DFT results

compound; space group; case; method; remark; strain normal to the (001) plane [%]
intermetallic Mn3Co3Pt2; P4mm; (001) in-plane biaxial strain of -2%; DFT (PBE); not the ground state; 2.344